DFT results

Within DFT (PBEsol), a neutral Tl vacancy in Na₂LiTlCl₆ in R3 (40 atoms/cell) is found to have a net spin moment of the cell of 3 μB and a largest spin moment on one atom of 0.422 μB.

A neutral Li interstitial in pyrite-type CdO₂ (24 atoms/cell) was studied in AM05, where its net spin moment of the cell equals 1 μB and its largest spin moment on one atom equals 0.411 μB.

Ta substituting for Ca (site 2 of 3) in breyite (CaSiO3) in P-1 (1 in 6) was studied in DFT (r2SCAN), where its net spin moment of the cell equals 3 μB.

Bi incorporated on the S sublattice (site 2 of 3) in Cd₃Zn₄S₃Te₄ in R3m (1 of 9 replaced) was studied in DFT (r2SCAN) (remark: doubtful: the moment doesn't fit the electron count, so bands are partly filled on this k-mesh), where its net spin moment of the cell equals 0.750 μB and its largest spin moment on one atom equals 0.156 μB.

Ta incorporated on the Zn sublattice in wurtzite ZnSe in P6₃mc (4.17% Ta-doped) was studied in hybrid DFT (HSE06), where its net spin moment of the cell equals 3 μB.

Within DFT (r2SCAN), C substituting for Ga (site 1 of 3) in Ga7Te10 in R32 (1 in 14) (remark: doubtful) is found to have a net spin moment of the cell of 0.500 μB and a largest spin moment on one atom of 0.077 μB.

Within DFT (r2SCAN), Ag incorporated on the Mg sublattice in Mg₂InSbN₄ in Pmn2₁ (1 of 16 replaced) is found to have a net spin moment of the cell of 1 μB and a largest spin moment on one atom of 0.258 μB.

Within vdW-DF-cx, Ir incorporated on the Mg sublattice in wurtzite MgSe in P6₃mc (1 of 36 replaced) is found to have a net spin moment of the cell of 2.996 μB and a largest spin moment on one atom of 1.695 μB.

Within DFT (r2SCAN), Au substituting for Ni in Ni2VPO7 in Cm (1 in 6) (remark: doubtful: two programs disagree under PBEsol) is found to have a net spin moment of the cell of 11 μB.

W incorporated on the In sublattice in InSiTe₃ in P3̄1m (1 of 6 replaced) was studied in TASK, where its net spin moment of the cell equals 3 μB and its largest spin moment on one atom equals 2.289 μB.

Within DFT (r2SCAN), H incorporated on the O sublattice (site 2 of 4) in YTiSi₂O₇ in C2 (14.3% H-doped) is found to have a net spin moment of the cell of 2 μB and a largest spin moment on one atom of 1.334 μB.

Within DFT (PBEsol), a neutral I vacancy (site 2 of 2) in CsAuI₄O₁₂ in C2 (36 atoms/cell) is found to have a net spin moment of the cell of 1 μB and a largest spin moment on one atom of 0.279 μB.

Within DFT-LDA, neutral antisite Pd on the Br sublattice in K₅PdO₂Br in P4/mmm (36 atoms/cell) is found to have a net spin moment of the cell of 1 μB and a largest spin moment on one atom of 0.121 μB.

Within DFT (PBEsol), Si incorporated on the Zn sublattice in B1 ZnO (1 of 16 replaced) (remark: doubtful: the moment doesn't fit the electron count, so bands are partly filled on this k-mesh) is found to have a net spin moment of the cell of 0.566 μB and a largest spin moment on one atom of 0.038 μB.

Fe incorporated on the S sublattice in GaS in R3̄m (1 of 26 replaced) was studied in DFT-LDA, where its net spin moment of the cell equals 2 μB.

Within DFT (PBEsol), Ru incorporated on the Bi sublattice in mullite-type Bi₂Al₄O₉ (1 of 4 replaced) is found to have a net spin moment of the cell of 1 μB and a largest spin moment on one atom of 0.618 μB.

Within AK13, a neutral F vacancy (11-fold site) in CaF2 in P-62m (54-atom cell) is found to have a net spin moment of the cell of 0.999 μB and a largest spin moment on one atom of 0.033 μB.

P incorporated on the O sublattice (site 1 of 2) in paramelaconite (Cu₄O₃) (1 of 12 replaced) was studied in hybrid DFT (HSE06), where its net spin moment of the cell equals 3 μB and its largest spin moment on one atom equals 0.709 μB.

Cl incorporated on the S sublattice in CsCu₃S₂ in P3̄m1 (1 of 12 replaced) was studied in DFT (r2SCAN), where its net spin moment of the cell equals 1 μB and its largest spin moment on one atom equals 0.130 μB.

Within PBEsol+SOC, a neutral O interstitial in HCrO₂ in Cc (32 atoms/cell) is found to have a net spin moment of the cell of 0.003 μB, a largest spin moment on one atom of 2.736 μB and a largest orbital moment on one atom, in size of 0.030 μB.

Within DFT (r2SCAN), Ag incorporated on the Cu sublattice (next to 3 Co and 9 Cu) in CoNi₄Cu₃ in P3m1 (8.33% Ag-doped) (remark: doubtful: differences from other cells or methods may come from unequal k-meshes, smearings or other settings) is found to have a net spin moment of the cell of 17.45 μB.

Within TASK, K incorporated on the Rb sublattice in perovskite RbUO₃ (1 of 8 replaced) is found to have a net spin moment of the cell of 7.994 μB and a largest spin moment on one atom of 1.152 μB.

Mo substituting for Sr (12-fold site) in Ruddlesden–Popper Sr3Ti2O7 in I4/mmm (8.33% Mo) was studied in DFT (PBEsol) (remark: doubtful: the moment doesn't fit the electron count, so bands are partly filled on this k-mesh), where its net spin moment of the cell equals 3.564 μB and its largest spin moment on one atom equals 2.187 μB.

Al substituting for Zn in MgCd2ZnTe4 in Pm (1 in 4) was studied in B3LYP (remark: doubtful), where its net spin moment of the cell equals 0.000 μB and its largest spin moment on one atom equals 0.000 μB.

Re incorporated on the Al sublattice (next to 1 N) in Al₆C₃N₂ in R3̄m (1 of 24 replaced) was studied in HSEsol (remark: doubtful), where its net spin moment of the cell equals 0.500 μB.

Within PBEsol+D3, a neutral Ba vacancy (14-fold site) in Ba₃InSe₄Cl in I4/mcm (36 atoms/cell) (remark: doubtful: the moment doesn't fit the electron count, so bands are partly filled on this k-mesh) is found to have a net spin moment of the cell of 1.038 μB and a largest spin moment on one atom of 0.077 μB.

Within optB88-vdW, a neutral Zn vacancy in ZnVF₅ in C2/c (28 atoms/cell) is found to have a net spin moment of the cell of 6 μB and a largest spin moment on one atom of 1.387 μB.

Within DFT (PBEsol), Ca incorporated on the Y sublattice in YInAlN₃ in P2₁ (1 of 6 replaced) is found to have a net spin moment of the cell of 0.985 μB and a largest spin moment on one atom of 0.201 μB.

Within PBEsol+D3(BJ), a neutral Zn vacancy (site 2 of 5) in CdZn₅O₆ in Cm (24 atoms/cell) (remark: doubtful: the moment doesn't fit the electron count, so bands are partly filled on this k-mesh) is found to have a net spin moment of the cell of 1.881 μB and a largest spin moment on one atom of 0.374 μB.

Within DFT-LDA, Ir incorporated on the Se sublattice (site 2 of 2) in β-SeO₂ in Pmc2₁ (1 of 8 replaced) is found to have a net spin moment of the cell of 1 μB and a largest spin moment on one atom of 0.495 μB.

In incorporated on the Pb sublattice (site 1 of 2) in LiScPb₂O₆ in R3 (25% In-doped) was studied in TASK, where its net spin moment of the cell equals 1 μB and its largest spin moment on one atom equals 0.265 μB.

A neutral Te vacancy (site 2 of 2) in Pb₈S₃SeTe₄ in R3̄m (32 atoms/cell) was studied in DFT (r2SCAN), where its net spin moment of the cell equals 0.000 μB and its largest spin moment on one atom equals 0.000 μB.